DFT-r2SCAN gives HfAuZn4 in P6/mmm (-2.4% uniaxial strain along [0001], other dimensions held) a mean nearest-neighbour distance of 2.614 angstrom, a minimum distance from Zn to its nearest neighbors of 2.487 angstrom and a distance from Zn to its farthest first-shell neighbor of 2.487 angstrom. HSE06+D3 gives GaS (gallium(II) sulfide) in R-3m (under uniaxial strain of +2.4% in the [11-20] direction, other dimensions fixed) a mean nearest-neighbour distance of 2.332 angstrom, a minimum distance from S to its nearest neighbors of 2.332 angstrom and a distance from S to its farthest first-shell neighbor of 2.348 angstrom. DFT-PBEsol predicts that CrScNa2Se4 in P2/m (120° magnetic spiral) has a mean nearest-neighbour distance of 2.675 angstrom. DFT-r2SCAN predicts that Fe2Co5 in R-3m (on the lattice of Ru2Co5) has a mean nearest-neighbour distance of 2.528 angstrom and an avg. NN distance at the Fe site (12 neighbors) of 2.582 angstrom. rVV10 gives Hf2MnSe3S3 in Cm (on the lattice of Ti2MnSe3S3) a mean nearest-neighbour distance of 2.478 angstrom and an avg. NN distance at the Hf site (6 neighbors) of 2.571 angstrom. DFT-PBEsol predicts that Ag7Co in Fm-3m (at the lattice parameters of CoPd7) has a mean nearest-neighbour distance of 2.717 angstrom and an avg. NN distance at the Ag site (12 neighbors) of 2.717 angstrom. DFT-r2SCAN gives Cd2AuZn3 in R-3m (+2% biaxial strain in the (0001) plane, other dimensions held) a mean nearest-neighbour distance of 2.766 angstrom, a minimum distance from Cd to its nearest neighbors of 3.061 angstrom and a distance from Cd to its farthest first-shell neighbor of 3.306 angstrom. DFT-r2SCAN predicts that Cu2La2O5 in Pbam (+2.4% biaxial (001) strain at constant perpendicular cell length) has a mean nearest-neighbour distance of 2.051 angstrom, a minimum distance from Cu to its nearest neighbors of 1.922 angstrom and a distance from Cu to its farthest first-shell neighbor of 1.972 angstrom.